At the r²SCAN+rVV10 level, a top Cu atom (originally bonded to 4 Cl) carrying 1 CH3 (the surface has 1 Cl fewer) on CuCl$_{2}$(001) surface (1.67 nm² cell) (remark: a lower magnetic state may exist; a state may be metastable; an electron also moves, which the equation doesn't show; its electronic state is in doubt) shows a Bader charge of the Cu atom of 0.90 e, a total ligand charge from Bader analysis of 0.04 e, an outward atomic displacement of Cu of 0.25 angstrom, a smallest bond length linking the copper atom to the surface of 2.19 angstrom and a number of unbroken bonds between the Cu atom and the surface of 3.